DFT results

At the r2SCAN meta-GGA level, Y2ZnAl6 (C2/m, No. 12) shows an electron-phonon coupling constant λ of 0.233 and an electrons' mean free path at 300 K of 13.85 nm.

At the r2SCAN meta-GGA level, CoMnO3 (R3, No. 146) (same cell size and shape as CoNbO3) shows a largest spin moment on one atom of 2.907 μB.

At the DFT (PBEsol) level, Lu6AlGaN2 (Fm-3m) shows a calculated band gap of 0.0 eV.

According to r2SCAN meta-GGA, AuSn (P21/m) has an electron-phonon coupling constant λ of 0.800 and an electrons' mean free path at 300 K of 7.114 nm.